Computed values

formula	case	theory	remark	energy of the final state relative to the neutral dangling bond alone and H2O in the gas [eV]
Ga dangling bond back-bonded to three N atoms near the SiO2/GaN(1-100) interface	0.7 Å into the GaN from interface 2, total charge 0, reaction: Ga• + H2O → Ga-OH + H	HISS	one path at one site in one model; the end was held apart, and is no minimum; not checked against measurements	1.52